At the PBE0-D3(BJ)/SMD//B3LYP-D4 with no outer waters level, [Mn(C3H4N2)(H2O)5]^2+ + C3H4N2 <=> [Mn(C3H4N2)2(H2O)4]^2+ + H2O (aqueous) (ligand, in any protonation state: imidazole) (remark: the same calculation in ωB97M-V/SMD missed its lab check; the method's mean absolute error on like measurements is 10.0 log units) shows a log K for binding at 25 °C of 2.4. At the rev-vdW-DF2 level, I(ads) on TaSi2(10-12) (Si termination, CH3 precoverage 7.9 nm⁻²) (slab area 1.53 × 10⁻¹⁴ cm² per cell) (remark: this method missed its lab check on clean surfaces; the surface itself rearranges; an adsorbed state may be short-lived; the layer has a lower arrangement that the search missed) shows a binding energy to the surface (negative if bound) of -2.33 eV and a coverage-induced change in adsorption energy from the clean surface (positive if weaker) of 0.45 eV.